DFT results

ZrAl (Cmcm), Al on Zr's site
functional: r²SCAN + dilute-defect thermodynamics
remark: not checked against measurements; uses lower magnetic states in which it wasn't relaxed
Arrhenius formation energy at 300 °C at exact stoichiometry: 1.37 eV
apparent defect formation energy at 300 °C, 0.2 at.% excess Al: 0.00 eV
apparent defect formation energy at 300 °C, 0.2 at.% excess Zr: 2.74 eV

N-doped monoclinic HfO2 (P21/c) with N on 3.12% of anion sites and charge-compensating vacancies on 1.56% of O sites, epitaxially constrained to the polar phase's -2% biaxially strained (111) plane, in its own most stable orientation, Hf32O61N2 cell
functional: HSE06 on r²SCAN+rVV10 geometries
remark: not checked against measurements; the monoclinic phase is strongly distorted
theoretical band gap (counting any defect levels): 4.83 eV

clean Cu(111), RuO4 adsorbed on a full inhibitor layer of CF3COOH (bound by CF3COOH → C2O2F3* + ½ H2; 6.1 per nm²), slab cell with a surface area of 1.48 nm²
functional: rev-vdW-DF2//r²SCAN+rVV10
remark: not checked against measurements; it binds more strongly between the inhibitors
energy change on adsorption of the intact molecule (negative if bound): -0.20 eV

free-standing h-BN monolayer with one hexagonal ring removed and its 6 rim atoms each terminated with one H, plus one Pb adatom
functional: rev-vdW-DF2 on r²SCAN+rVV10 geometries
remark: not checked against measurements; assumes that the spin changes freely
through-sheet diffusion barrier from where the atom lands: 1.09 eV

MoSSe on MoSe2 (bilayer, AbA BcB, S-Mo-Se bottom to top), stacking sequence read from the bottom up, capital letters denote anions, lattice-matched by strain
functional: optB86b-vdW
remark: not checked against measurements
VBM energy with the top-side vacuum level set to zero: -4.780 eV
conduction-band minimum (CBM) measured from the upper-surface vacuum level: -3.944 eV

Al(C2H5)3Br + TaBr4 → Al(C2H5)2Br + Ta(C2H5)Br4 reaction with all species adsorbed on Al-terminated Al3Ta(110)
functional: harmonic transition-state theory on r²SCAN+rVV10//rev-vdW-DF2
remark: the same calculation in rev-vdW-DF2 missed its lab check on barriers; the barrier may be too low, as DFT didn't follow the whole path
log10 of the forward rate coefficient in s⁻¹ per surface site at 200 °C, for unit coverages of the reactants: -7.1
log10 of the forward rate coefficient in s⁻¹ per surface site at 300 °C, for unit coverages of the reactants: -3.7
log10 of the forward rate coefficient in s⁻¹ per surface site at 400 °C, for unit coverages of the reactants: -1.3
common logarithm of the rate constant of the back reaction in s⁻¹ per site, at 300 °C and unit coverages: -1.4

gas-phase reaction SnMe3(NHMe) → SnHMe3 + HN=CH2
functional: r²SCAN-D4//PBE0-D3(BJ)
remark: not checked against measurements
one-step enthalpy of the transition state relative to the reactants at 298 K: 233.9 kJ/mol

atomic Cl adsorbed on GaAs(100)-(2×2), ending in As dimers with one H each, coverage 0.78 per nm²
functional: rev-vdW-DF2//r²SCAN+rVV10
remark: not checked against measurements; a bond of the surface opens
adsorption energy (negative if bound): -2.20 eV
E_ads (vs. ½ Cl2): -0.79 eV

thermal ALD of CuAl2 on Al-terminated θ-CuAl2(001) from Cu(dmap)2, then Al(N(CH3)2)3, then H2, doses: 10 Pa for 2 s then 100 Pa for 10 s then 100 Pa for 10 s, with 5 s purges, dmap: 1-dimethylamino-2-propoxide
functional: a mean-field microkinetic model on r²SCAN+rVV10//rev-vdW-DF2 (worse than guessing on published processes)
remark: this model missed its lab check; the precursor already loosens a ligand as it lands; the model has no sink for the precursor's carbon, so any that stays limits growth; saturation is unsure, as dense layers rebuild the surface; no growth of CuAl2, with solid C favoured; that may be false, as this functional puts deposition too far uphill; the co-reactant alone keeps depositing its own metal; not yet steady
net Al atom uptake per ALD cycle at 200 °C: 0.00 atoms/nm²
net Cu atom uptake per ALD cycle at 200 °C: 0.032 atoms/nm²

bare RuAl (110) substrate, Si atom (bonded to 3 H and N) of intact adsorbed SiH3(NMe2), surface concentration Γ = 1.00 nm⁻²
functional: RPBE ΔSCF on r²SCAN+rVV10 geometries
remark: not checked against measurements; at best metastable, as a reacted form is lower
core-level Si 2p3/2 binding-energy shift (relative to Si bonded to 3 H and N in gaseous SiH3(NMe2), after adding the adsorbate-free surface's work function): -0.87 eV

clean Mo(110), reaction [C2H5O]* + MoO2Cl2 → Cl* + [C2H5O]MoO2Cl* at a full inhibitor layer of ethanol (bound by EtOH → C2H5O* + ½ H2; 5.9 per nm²), slab cell with a surface area of 1.54 nm²
functional: optB88-vdW//r²SCAN+rVV10
remark: not checked against measurements; other bonds change too; the separated products may be too high
reaction energy from the separated reactants to the separated products: -0.45 eV

dissociation of TiCl3* into TiCl2* and Cl* on the Si-terminated TiSi(210) surface (lattice parameters b < c < a)
functional: optB88-vdW//rev-vdW-DF2
remark: this method puts whole depositions too far uphill
reaction energy for separately adsorbed reactants and products: 0.41 eV

HfO2 in the tetragonal P42/nmc structure with Sr replacing 3.12% of the cations, charge-balanced by vacancies on 1.56% of the O sites, epitaxially strained to the (111) plane of the polar phase at +3% biaxial strain, in its own lowest-energy orientation, single Hf31SrO63 SQS
functional: LDA
remark: the same calculation in r2SCAN+rVV10 missed its lab check; the tetragonal cell is distorted, and is tetragonal only on average
one third of the trace of the static dielectric tensor at fixed strain: 25.5
zero-frequency out-of-plane permittivity, strain-clamped, with the fourfold axis roughly 55° from the film normal: 21.6
smallest eigenvalue of the static ε_r tensor at zero strain change: 20.7
intermediate principal static dielectric constant (strain-clamped): 25.6
highest principal static k value at fixed strain: 30.2

ZnInGaO4 (R3m), Re on In's site
functional: r2SCAN
remark: the spin is unsure
number of unpaired electrons (q = +4): 0.0
number of unpaired electrons (q = +3): 1
number of unpaired electrons (q = +2): 2
number of unpaired electrons (q = +1): 3
Re local moment for q = +3 (PAW sphere): 0.81 Bohr magnetons
Re local moment for q = +2 (PAW sphere): 1.68 Bohr magnetons

amorphous mixed oxide of indium, gallium and zinc in the atomic proportions 4:1:1, 48 In atoms, non-defective cell, melt-quench realization 2
functional: r2SCAN
remark: not checked against measurements; a learned potential made the glass
width (standard deviation) of the distribution of initial-state 1s shifts over indium atoms: 0.27 eV
minimum initial-state In 1s binding energy shift relative to the mean: -0.66 eV
initial-state E_B,max − ⟨E_B⟩ for the In 1s level of these atoms: 0.66 eV

rutile TiO2 with 1 Ca for Ti and 1 O vacancy in 16 formula units, lowest arrangement found, stress-free, space group Fmm2, the ideal rutile cell's axes a ≤ b, single domain at 0 K and fixed strain
functional: PBEsol
remark: the same calculation in r2SCAN+rVV10 missed its lab check; the rutile cell can't hold a distortion that may lower it; the cell is polar, so this may be a frozen ferroelectric's response; undoped rutile TiO2 comes out much too soft
avg. static dielectric constant κ: 146
static ε_r (E ∥ a): 112
static dielectric constant along b: 112
ε_c(0): 213

gas-phase oxidative addition Rh(C2H4)Cp + NH3 → RhH(C2H4)(NH2)Cp
functional: ωB97M-V//ωB97X-D3(BJ)
transmission coefficient κ (Eckart tunneling, highest TS, 100 °C): 1.9
transmission coefficient κ (Eckart tunneling, highest TS, 200 °C): 1.5
transmission coefficient κ (Eckart tunneling, highest TS, 300 °C): 1.3
transmission coefficient κ (Eckart tunneling, highest TS, 400 °C): 1.2

amorphous In-Ga-Zn oxide (In:Ga:Zn = 2:1:3), O atom (bonded to 2 In and 2 Zn; 3.00 Å from the defect) at an O vacancy (charge +2; the missing O was bonded to 1 In, 1 Ga and 2 Zn; nearest metals Zn at 2.1 Å, Zn at 2.1 Å, In at 2.4 Å, Ga at 2.6 Å and In at 3.0 Å)
functional: LAK on r²SCAN geometries
remark: such values missed their lab check; a learned potential made the glass
¹⁷O NMR quadrupolar coupling parameter C_Q: 2.63 MHz

TaBr3* dissociation to TaBr2* + Br* over ε-TaN(10-11) with N termination
functional: harmonic transition-state theory on optB88-vdW//rev-vdW-DF2
remark: the same calculation in rev-vdW-DF2 missed its lab check on barriers
log10 k_fwd (s⁻¹) at 200 °C: 10.8
log10 k_fwd (s⁻¹) at 300 °C: 11.1
log10 k_fwd (s⁻¹) at 400 °C: 11.4
common logarithm of the rate constant of the back reaction in s⁻¹ per site, at 300 °C and unit coverages: 7.6

pristine CoSi2(111) terminated by a complete Si–Co–Si triple layer, Si atom (in SiH3; bonded to 3 H, and to Co and Si of the surface) of reacted SiH3Cl (split into SiH3 (on Co and Si) and Cl (on Co and Si)), surface concentration Γ = 0.91 nm⁻²
functional: PBEsol ΔSCF on r²SCAN+rVV10 geometries
remark: its lab check passed, but had no case like this; other products may be lower
Si 2p3/2 XPS peak position on a Fermi-referenced binding-energy scale calibrated with one measured line: 99.98 eV
Si 2p3/2 chemical shift referenced to the substrate's own Si 2p3/2 line: 0.41 eV

c-C(CH2CH3)(O)CHCCHCH/Ir(211)
functional: rev-vdW-DF2
minimum bond length from adsorbed-species oxygen to surface iridium: 1.95 Å
minimum bond length from adsorbed-species carbon to surface iridium: 2.10 Å
longest C–C bond in the adsorbed species: 1.56 Å
C–O bond distance in the adsorbate: 1.43 Å

methylated a-SiO2 (SiOCH model) with 2.8 Si-CH3 and 1.4 OH per nm², reaction Ru(tmm)(CO)3 → Ru(tmm)(CO)2* + CO (Ru(tmm)(CO)3 = tricarbonyl(trimethylenemethane)ruthenium) at a full inhibitor layer of butylphosphonic acid (bound by BuPO3H2 + OH* → PC4H10O3* + H2O; 0.7 per nm²), slab cell with a surface area of 1.45 nm²
functional: optB88-vdW//r²SCAN+rVV10
remark: not checked against measurements; one patch of a glass that a learned potential made; the slab may have a lower form
TS energy relative to separated reactants: 1.01 eV
activation barrier relative to the adsorbed state: 1.79 eV
inhibitor-induced shift in transition-state energy (inhibited minus uninhibited surface, each at its best site): 0.06 eV
energy of the adsorbed products relative to the separated reactants: 0.95 eV
reaction energy from the separated reactants to the separated products: 1.18 eV

wurtzite-structure AlN containing 16.7 at.% magnesium and 16.7 at.% titanium relative to total cations, fully relaxed Al32Mg8Ti8N48 supercell, one special quasi-random structure
functional: LDA
remark: the same calculation in r2SCAN+rVV10 missed its lab check
ε_∞,⊥: 5.35
electronic contribution-only relative permittivity ε_∞,33, 3 ∥ c: 5.73

polar orthorhombic (Pca21) HfO2 with Ba on 3.12% of the cation sites and compensating vacancies on 1.56% of the O sites, (111) film at +1% biaxial strain, one quasi-random Hf31BaO63 cell, uniform polarization reversal with oxygen crossing the cation planes, through Pbcm
functional: HSE06 on r²SCAN+rVV10 geometries
remark: not checked against measurements
ferroelectric switching barrier: 189.2 meV per formula unit